Calculated properties

At the optB86b-vdW on r2SCAN geometries level, an Au-for-Al substitution (AuAl) in tetragonal NbAl$_3$ (I4/mmm, tetragonal) (most favorable crystallographically distinct site) (remark: not checked against measurements) shows a solution energy (against bulk Au and bulk Al) of 0.20 eV.

According to PBEsol on r2SCAN geometries, interstitial Rh in NbC (Fm-3m) (remark: not checked against measurements; the ideal crystal is unstable in this method) has a solution energy (against bulk Rh) of 6.88 eV.

According to optB86b-vdW on r2SCAN geometries, Cu on Nb's site in NbSi2 (P6222) (remark: not checked against measurements) has a solution energy (against bulk Cu and bulk Nb) of 3.25 eV.

At the r²SCAN level, a Na interstitial defect ($\mathrm{Na_{i}}$) in cubic TiC (Fm$\bar{3}$m, cubic) (remark: not checked against measurements; it pushes an atom of C off its site) shows a solution energy (against bulk Na) of 7.32 eV.

At the r²SCAN level, amorphous GeS$_2$ with one added Mo atom (for q = 0, averaged over cells with only the lowest-energy site of each counted) (remark: not checked against measurements; a learned potential made the glass; the guest binds to a flaw of the glass in some cells) shows a solution energy (against bulk Mo) of -0.46 eV and a solution energy (against a free Mo atom) of -6.07 eV.

According to RPBE on r2SCAN geometries, a Sc-for-Si substitution (ScSi) in hexagonal TaSi$_2$ (P6$_2$22, hexagonal) (chemical potentials bounded by the elemental phases or spontaneous vacancy formation, competing compounds not considered) (remark: not checked against measurements) has a solution energy (Ta-rich, Sc from bulk Sc) of 0.65 eV and a solution energy (Si-rich, Sc from bulk Sc) of 1.32 eV.

At the optB86b-vdW on r2SCAN geometries level, Cr on V's site in V2AlC (P63/mmc) (remark: not checked against measurements) shows a solution energy (against bulk Cr and bulk V) of 0.73 eV.

At the PBEsol on r2SCAN geometries level, Fe on Ti's site in RuTi (Pm-3m) (rich limits set by the pure elements or spontaneous vacancies, ignoring other compounds) (remark: not checked against measurements) shows a solution energy (Ru-rich, Fe from bulk Fe) of 0.44 eV and a solution energy (Ti-rich, Fe from bulk Fe) of 1.95 eV.

According to PBEsol on r2SCAN geometries, a Mo-for-Ti substitution (MoTi) in orthorhombic TiSi (Pnma, orthorhombic) (chemical potentials bounded by the elemental phases or spontaneous vacancy formation, competing compounds not considered) (remark: not checked against measurements) has a solution energy (Ti-rich, Mo from bulk Mo) of 1.02 eV and a solution energy (Si-rich, Mo from bulk Mo) of -0.69 eV.

According to r²SCAN, a Mg interstitial defect ($\mathrm{Mg_{i}}$) in orthorhombic IrSi (Pnma, orthorhombic) (remark: not checked against measurements; it pushes an atom of Ir off its site) has a solution energy (against bulk Mg) of 1.59 eV.

At the r2SCAN+rVV10 on r2SCAN geometries level, a single Mo interstitial in amorphous sp² BN (net charge +2, Fermi energy at midgap, cell average over ground-state sites) (remark: not checked against measurements; the glass is a bond-switching model; the glass settled further in some cells) shows a solution energy (against bulk Mo) of 3.07 eV and a solution energy (against a free Mo atom) of -2.91 eV.

According to rev-vdW-DF2 on r2SCAN+rVV10 geometries, one N2 molecule in a-Nb$_2$O$_5$ (lowest-energy interstitial site of one cell, centre 2.77 Å from the nearest pristine host atom, shortest contact with the host N···Nb 2.60 Å) (remark: not checked against measurements; a learned potential made the glass) has a solution energy (from the free gas, negative if bound) of -0.33 eV.

At the r2SCAN+rVV10 on rescaled r2SCAN geometries level, interstitial P in WSi2 (I4/mmm) (most stable site, P next to 4 Si and 3 W, host Si displaced off the lattice sites, P taken from PH3 with release of H2) (remark: not checked against measurements) shows a solution energy (without zero-point energy) of 6.50 eV and a solution energy (with zero-point energy from r2SCAN) of 6.34 eV.

At the PBEsol on r2SCAN geometries level, an Ir-for-N substitution (IrN) in hexagonal TaN (P$\bar{6}$m2, hexagonal) (chemical potentials bounded by the elemental phases or spontaneous vacancy formation, competing compounds not considered) (remark: not checked against measurements) shows a solution energy (Ta-rich, Ir from bulk Ir) of 7.85 eV and a solution energy (N-rich, Ir from bulk Ir) of 10.52 eV.

At the r²SCAN level, amorphous Al$_2$SiO$_5$ with one added Co atom (net charge -1, Fermi energy at midgap, cell average over ground-state sites) (remark: not checked against measurements; a learned potential made the glass) shows a solution energy (against bulk Co) of 3.73 eV and a solution energy (against a free Co atom) of -0.89 eV.

At the PBEsol on r2SCAN geometries level, Zn on Al's site in RhAl (Pm-3m) (remark: not checked against measurements) shows a solution energy (against bulk Zn and bulk Al) of 0.84 eV.

According to RPBE on r2SCAN geometries, a Re-for-Al substitution (ReAl) in cubic Al$_3$Sc (Pm$\bar{3}$m, cubic) (remark: not checked against measurements) has a solution energy (against bulk Re and bulk Al) of 0.51 eV.

According to PBEsol on r2SCAN geometries, amorphous Si$_3$N$_4$ with one added Hf atom (net charge +4, Fermi energy at midgap, cell average over ground-state sites) (remark: not checked against measurements; a learned potential made the glass; the guest binds to a flaw of the glass in some cells) has a solution energy (against bulk Hf) of 2.17 eV and a solution energy (against a free Hf atom) of -4.89 eV.

According to optB86b-vdW on r2SCAN geometries, a Be-for-Ru substitution (BeRu) in tetragonal Ru$_2$Al$_3$ (I4/mmm, tetragonal) (remark: not checked against measurements) has a solution energy (against bulk Be and bulk Ru) of 1.89 eV.

According to DD-PBE0 on r2SCAN geometries, amorphous Al$_2$SiO$_5$ with one added Rh atom (net charge +2, Fermi energy at midgap, cell average over ground-state sites) (remark: not checked against measurements; a learned potential made the glass) has a solution energy (against a free Rh atom) of -1.94 eV.

At the PBEsol on r2SCAN geometries level, a Na-for-Si substitution (NaSi) in orthorhombic Ni$_2$Si (Pnma, orthorhombic) (chemical potentials bounded by the elemental phases or spontaneous vacancy formation, competing compounds not considered) (remark: not checked against measurements) shows a solution energy (Ni-rich, Na from bulk Na) of 1.51 eV and a solution energy (Si-rich, Na from bulk Na) of 3.38 eV.

According to PBEsol on rescaled r2SCAN geometries, C trapped at a vacancy in W (Pm-3n) (the lowest of the inequivalent W sites, C next to 6 W, including the vacancy's formation, C taken from CH4 with release of H2) (remark: not checked against measurements) has a solution energy (without zero-point energy) of 5.01 eV and a solution energy (with zero-point energy from r2SCAN) of 4.43 eV.

According to RPBE on rescaled r2SCAN geometries, one C atom captured by the N monovacancy in hexagonal NbN (P$\bar{6}$m2, hexagonal) (C neighbors: 6 Nb + 2 N, incl. vacancy formation energy, μ(C) = μ(diamond), μ(N) = μ(elemental N)) (remark: not checked against measurements) has a solution energy (without zero-point energy) of 1.14 eV.

According to PBEsol on r2SCAN geometries, a Pd-for-C substitution (PdC) in hexagonal WC (P$\bar{6}$m2, hexagonal) (chemical potentials bounded by the elemental phases or spontaneous vacancy formation, competing compounds not considered) (remark: not checked against measurements) has a solution energy (W-rich, Pd from bulk Pd) of 7.44 eV and a solution energy (C-rich, Pd from bulk Pd) of 7.93 eV.

At the r²SCAN level, a substitutional Ir atom (IrHf) in hexagonal Hf (P6$_3$/mmc, hexagonal) (remark: not checked against measurements) shows a solution energy (against bulk Ir) of -0.76 eV.

At the r²SCAN level, a Ge-for-Al substitution (GeAl) in cubic AuAl$_2$ (Fm$\bar{3}$m, cubic) (remark: not checked against measurements) shows a solution energy (against bulk Ge and bulk Al) of 1.01 eV.

At the r2SCAN+rVV10 level, one NH3 molecule in amorphous Si$_{40}$O$_{70}$ (SiOₓ, x = 1.75) (lowest-energy interstitial site of one cell, centre 2.69 Å from the nearest pristine host atom, shortest contact with the host N···Si 2.46 Å) (remark: not checked against measurements; the glass is a bond-switching model) shows a solution energy (from the free gas, negative if bound) of -0.69 eV and a zero-point correction to the solution energy of 0.10 eV.

According to r²SCAN, a Cu-for-Si substitution (CuSi) in hexagonal Pd$_2$Si (P$\bar{6}$2m, hexagonal) (most favorable crystallographically distinct site) (remark: not checked against measurements) has a solution energy (against bulk Cu and bulk Si) of 1.54 eV.

According to r²SCAN, a Br interstitial defect ($\mathrm{Br_{i}}$) in hexagonal Ti$_5$Si$_3$ (P6$_3$/mcm, hexagonal) (ground-state site, Br–Ti coordination number 6, bromine uptake from HBr with H$_2$ evolution) (remark: not checked against measurements) has a solution energy (without zero-point energy) of 0.31 eV and a solution energy (with zero-point energy) of 0.32 eV.

According to optB86b-vdW on r2SCAN geometries, a Fe-for-Al substitution (FeAl) in cubic OsAl (Pm$\bar{3}$m, cubic) (remark: not checked against measurements) has a solution energy (against bulk Fe and bulk Al) of 0.97 eV.

According to RPBE on rescaled r2SCAN geometries, one F atom captured by the N monovacancy in orthorhombic MoN (Pnma, orthorhombic) (F coordinated by 6 Mo and 2 N, vacancy formation energy included, F referenced to F$_2$ gas and removed N to elemental N) (remark: not checked against measurements; the defect's cell may have distorted, which slightly raises its energy) has a solution energy (without zero-point energy) of 0.20 eV and a solution energy (with zero-point energy from r2SCAN) of 0.23 eV.

At the RPBE on r2SCAN geometries level, a W-for-Si substitution (WSi) in orthorhombic TiSi$_2$ (Cmcm, orthorhombic) (lowest of the nonequivalent sites, elemental-reference or zero-vacancy-energy bounds for the rich limits, equilibrium with other compounds disregarded) (remark: not checked against measurements) shows a solution energy (Ti-rich, W from bulk W) of 1.01 eV and a solution energy (Si-rich, W from bulk W) of 1.70 eV.